DFT results

ωB97M-V/SMD//B3LYP-D4 predicts that Si–N bond cleavage in Si(OH)3-NHSiH3 (a silicon nitride cluster model) by HF2⁻ with NH4⁺ in aqueous solution (3 additional explicit water molecules, 1 M preassociated etchant, associative pathway) (remark: this method missed its lab check; ωB97M-V's Si-N barriers are far below those from measured etch rates) has a Gibbs energy barrier at 25 °C (largest rise from the reactants or any minimum reached first) of 47.5 kJ/mol and a log10 of the Eyring rate per bond in s⁻¹ (25 °C, 1 mol/L of preassociated etchant) of 4.5.

r2SCAN gives dissolved Mo in TiAl3 (space group I4/mmm) (rich limits set by the pure elements or spontaneous vacancies, ignoring other compounds) (remark: this method missed its lab check; this route is in doubt) an equilibrium activation energy of diffusion by Al vacancies, from its most stable site (Ti-rich) of 3.25 eV and an equilibrium activation energy of diffusion by Al vacancies, from its most stable site (Al-rich) of 6.15 eV.

PBE0-D3(BJ)//ωB97X-D3(BJ) predicts that the reactant complex of the gas-phase oxidative addition Ru(tmm)(CO)2 + SiH2Cl2 → Ru(SiH2Cl)(tmm)Cl(CO)2 (singlet; tmm: trimethylenemethane) (remark: not checked against measurements) has an enthalpy at 298 K relative to the separated reactants of -134.8 kJ/mol.

PBEsol on r²SCAN geometries predicts that the ISF lying in the (111) plane of germanium (space group Fd-3m, cubic) (in-plane biaxial strain of −2% (negative = compressive)) (remark: not checked against measurements) has a fault energy of 53.0 mJ/m².